{"compound": "Pt₅Ga", "space_group": "C2/m, #12", "method": "BEEF-vdW", "remark": "doubtful: it includes the strain energy of another functional's geometry", "ΔEf [eV per atom]": -0.23}
{"compound": "Hf₃TaS₆TeSe", "space_group": "Cm, #8", "method": "HSE06+D3(BJ)", "ΔEf [eV per atom]": -1.52}